Calculated properties

According to r2SCAN, the lanthanum plutonium oxide La6PuO12 in #148 has a site-resolved magnetic moment (Pu) of 2.09 Bohr magnetons. According to r²SCAN+rVV10, C9H12Cl2NO4P in #2 has a conduction-band effective mass at 3° from the a axis of 2.9 m_0 and an effective mass of electrons (14° from the normal to the a–c plane) of 5.0 m_0. According to r2SCAN, La(SO4)Br in #12 has a Br 4p orbital occupancy per atom of 5.4, a mean energy of the filled bromine 4p states measured from the valence band edge of -1.42 eV, an O 2p orbital occupancy per atom of 4.8 and a mean energy of the filled oxygen 2p states measured from the valence band edge of -4.59 eV. According to r2SCAN, Au3Ga2Sn intermetallic in #51 has a Vzz(Sn) of 8.05 ×10²¹ V/m² and a quadrupole asymmetry parameter for tin of 0.24.